First-principles data

HISS+SOC run on NaBiHf2O6 (Imm2, No. 44), uniaxial strain ∥ [001]: -2% finished: volume = 13.0 Å³/atom
PET-OMat-S (machine-learned potential) run on Y3In (P4/mmm, No. 123) finished: elastic constant C44 = 40.17 GPa, Poisson's ratio (Hill average) = 0.289, longitudinal speed of sound in a polycrystal = 3.698 km/s, transverse speed of sound in a polycrystal = 2.015 km/s, elastic Debye temperature = 215.3 K